First-principles data

BEEF-vdW predicts that Mg2HgZnSe4 (P-4m2, #115) has an elastic Debye temperature of 204.8 K.
GGA-PBEsol predicts that Mg2CdZnS4 (P3m1) has an elastic Debye temperature of 288.9 K.
r²SCAN gives CuAu4Sn (C2/m, #12) an elastic Debye temperature of 147.6 K.
GGA-PBEsol predicts that FePdP (P4/nmm) has an elastic Debye temperature of 382.9 K and a spin polarisation near the Fermi level of -56.84 %.
r2SCAN+D3(BJ) predicts that Sr4AgAs (P2/m) has an elastic Debye temperature of 143.5 K.
GGA-PBEsol predicts that VNbP2 (P-3m1, #164) has an elastic Debye temperature of 599.6 K.
GGA-PBEsol predicts that CaCdSn2P4 (I-4, #82) has an elastic Debye temperature of 221.4 K.
GGA-PBEsol gives Ca3S2Te (P-3m1) an elastic Debye temperature of 360.8 K.
HSE06 gives ScRhGa (P-6m2) an elastic Debye temperature of 311.0 K.
GGA-PBEsol gives ordered Sc0.5Al0.5N (Cmmm, #65) an elastic Debye temperature of 970.0 K.
GGA-PBEsol predicts that LaPdSi (P-6m2, #187) has an elastic Debye temperature of 220.7 K.
GGA-PBEsol gives Co2GaGe (Fm-3m, #225) an elastic Debye temperature of 376.1 K.
PET-OMat-S (machine-learned potential) predicts that Cd2SnHgS2Te2 (Cm) has an elastic Debye temperature of 112.8 K.
MACE-MPA-0 (machine-learned potential) predicts that In4NP2As (Cm) has an elastic Debye temperature of 262.7 K.
GGA-PBEsol gives RbLa2TlSe4 (P-6m2, #187) an elastic Debye temperature of 189.7 K.
GGA-PBEsol predicts that Sc4AsSe3 (Cmmm, #65) has an elastic Debye temperature of 382.4 K.